At the r²SCAN level, a Sc dopant on an Y site in YZrHCl in R3m (1-in-7 replacement) shows a unit-cell edge length a of 3.519 Å, a c-axis lattice parameter of 22.04 Å, a mean dopant–neighbour distance over the 3 closest atoms of 2.728 Å and a volume change per atom of -1.522 %.
At the HSE level, PtPdTeSe3 in Pc (remark: doubtful: it includes the strain energy of another functional's geometry) shows a formation enthalpy of -0.4 eV/atom.
According to HSE, the (001) surface of alpha-cristobalite GeO$_{2}$ (10.8-Å-thick slab) has a calculated band gap E$_{g}$ of 3.9 eV. In experiments on bulk GeO2 (rutile, P42/mnm), the optical gap is 5.35 eV (direct-allowed transition).
At the r²SCAN level, a (001) film of CsBH4 (about 14 Å thick (on the ordered crystal's own axes), with F for the outermost H) shows an electron affinity χ of 1.2 eV.
According to MACE-MPA-0 (machine-learned potential), Sc$_{3}$Cu$_{4}$Si$_{2}$ in P-62m has a Hill shear modulus of 58.41 GPa, a polycrystalline Young's modulus (Hill) of 147.7 GPa, a c$_{11}$ of 170.3 GPa, a c$_{12}$ of 58.73 GPa, a c$_{13}$ of 79.11 GPa and a c$_{33}$ of 168.4 GPa.
According to r²SCAN, the (100) surface of W3Al8 in C2/m (13.4 Å film) has a near-Fermi-level density of states (DOS, window half-width ≈ 0.2 eV) of 0.437 states/eV per atom.
At the r²SCAN level, AgCuF$_{6}$ in R-3 shows an incompressibility of 32 GPa.
According to r²SCAN, Pb4Cd2Sn2AsTe7 in Cm (middle pair) (remark: doubtful: it includes the strain energy of another functional's geometry) has a pair interaction energy E$_{int}$ (negative values indicate attraction) of 0.007 eV.
At the r²SCAN level, CaMnFeC$_{2}$ in Fdd2 (remark: doubtful: it includes the strain energy of another functional's geometry) shows a ΔH$_{mix}$ relative to CaFe$_{2}$C$_{2}$ (Fddd) and CaMn$_{2}$C$_{2}$ (Fddd) of 2.308 meV/atom.
According to GGA-PBEsol, thortveitite-type Sc2Ge2O7 in C2/m has a volume of 12 Å³ per atom.
According to revTPSS, P substituting for S (site 1 of 2) in Pb7S3Se4 in C2/m (1 in 9) has a calculated maximum gap around the Fermi energy of 0.214 eV and a calculated energy of the lowest unoccupied state relative to the highest occupied state of 0.000 eV.
At the r²SCAN level, Sb substituting for Ti in Li2Ag2TiS4 in I-42m (1 in 4) shows a substitutional energy of 5.9 eV.